DFT results

DFT-PBEsol gives Ir$_{3}$Al in No. 140 a reflectance at 589 nm of 57.88 %, a real part of the complex refractive index at 589 nm of 4.033, an extinction coefficient at 589 nm of 3.601, a real part of the complex refractive index at 193 nm of 1.747 and an extinction coefficient at 193 nm of 1.949.